Simulation summary

SiGe in P1, neutral Ge interstitial, 36-atom cell, Ge-rich | PET-OMat-S (machine-learned potential) | formation energy 2.88 eV
ordered Sc0.5In0.5N in P2/m, Sc_In× center (site 1 of 2), 24-site supercell, all Δμ = 0 relative to the elemental phases | GGA-PBEsol | formation energy -4.50 eV
LaIn3 in Pm-3m, neutral La-on-In antisite, 32-atom cell, La-rich | r²SCAN | formation energy -0.40 eV
fluorite-type CuAl2, Al_Cu× center, 24-atom supercell, Al-rich conditions | GGA-PBEsol | formation energy 0.78 eV
ordered AlAs0.75Sb0.25 in Cm, H_i× center, biaxially strained by +1.2% in the (10-10) plane (ordered-cell indices), supercell of 32 atoms, chemical potentials of the pure elements | GGA-PBE (remark: doubtful: it includes the strain energy of another functional's geometry) | formation energy 1.55 eV
CsNC in Amm2, neutral C interstitial, 36-atom cell, from the pure elements | DFT-LDA (remark: doubtful: it includes the strain energy of another functional's geometry) | formation energy -0.14 eV
TiZrHf2O8 in Pm, Ti_i× center, 24-site supercell, all Δμ = 0 relative to the elemental phases | GGA-PBEsol | formation energy 2.43 eV
ZnCd2MgS2O2 in Amm2, Zn_i× center, 32-site supercell, all Δμ = 0 relative to the elemental phases | r²SCAN | formation energy 2.25 eV